Calculated properties

Our DFT code (r2SCAN, Freysoldt) run on threefold vacancy beside Sn and Sr in HfO2 at Δμ(O) = −3 eV (remark: Fermi level 2 eV below the conduction edge) finished: formation energy = 2.46 eV
VASP (PBEsol, Makov-Payne) run on vacancy on a fourfold site neighboring La in ZrO₂ for Δμ(O) = −4.15 eV (remark: Fermi level 2 eV below the conduction edge) finished: formation energy = 1.82 eV